Task: estimate the DFT (r2SCAN) result for trigonal C2 Hf1 Te2 Zr3 in P3m1 (remark: metallic, and in good metals electrons carry most of the heat).
Answer: bulk over shear modulus 1.47, longitudinal sound speed 5.72 km/s, transverse sound speed 3.42 km/s, mean sound speed 3.78 km/s, Debye temperature 429 K and minimum lattice thermal conductivity 1.0 W/(m K)

Task: estimate the DFT (r2SCAN) result for InAlS2 in I4/mcm.
Answer: bulk over shear modulus 1.46, longitudinal sound speed 4.56 km/s, transverse sound speed 2.73 km/s, mean sound speed 3.02 km/s, Debye temperature 317 K and minimum lattice thermal conductivity 0.69 W/(m K)